Computed values

- PbSnSSe [R3m], at 3 GPa: DFT (PBEsol) (remark: without LO-TO splitting) highest optical phonon frequency at Γ 197 1/cm
- cubic Fe₅Hf [#216], pressure: 5 GPa: hybrid DFT (HSE06) (remark: without LO-TO splitting) highest optical phonon frequency at Γ 409 1/cm
- hexagonal WZrS₄ [#187]: HSE06+D3(BJ) (remark: without LO-TO splitting) highest optical phonon frequency at Γ 433 1/cm
- trigonal ZnSnTe₂ [#156]: DFT-LDA (remark: without LO-TO splitting) highest optical phonon frequency at Γ 231 1/cm
- rhombohedral InScN₂ [#166], pressure: 10 GPa: DFT (PBEsol) (remark: without LO-TO splitting) highest optical phonon frequency at Γ 617 1/cm
- tetragonal KRbSe [#129]: PET-OMat-S (machine-learned potential) (remark: without LO-TO splitting) highest optical phonon frequency at Γ 145 1/cm
- tetragonal Sn₂AuCu₂Ag [#107]: DFT (r2SCAN) (remark: without LO-TO splitting) highest optical phonon frequency at Γ 176 1/cm
- monoclinic LuBrI₂ [#11], at the lattice parameters of LaBrI₂: DFT (r2SCAN) (remark: without LO-TO splitting) highest optical phonon frequency at Γ 139 1/cm
- tetragonal Ca₂H₂BrI [#99]: DFT (PBEsol) (remark: without LO-TO splitting) highest optical phonon frequency at Γ 981 1/cm
- hexagonal PdSrP [#194]: DFT (r2SCAN) (remark: without LO-TO splitting) highest optical phonon frequency at Γ 305 1/cm
- trigonal WInAlO₆ [#149]: DFT (r2SCAN) (remark: without LO-TO splitting) highest optical phonon frequency at Γ 849 1/cm
- rhombohedral Sn₄Co₂Mn [#166]: DFT (PBEsol) (remark: without LO-TO splitting) highest optical phonon frequency at Γ 217 1/cm